First-principles data

* Lu3Zn2Ga [P4/mmm, no. 123]: DFT (PBEsol) second-order elastic constant C33 101.9 GPa, second-order elastic constant C44 65.17 GPa, direction-averaged ω_p 4.056 eV, in-plane Drude plasma frequency 4.137 eV, free-carrier plasma energy in the c direction 3.887 eV, ⟨ρλ⟩ (orientational average) 13.96 10⁻¹⁶ Ω m²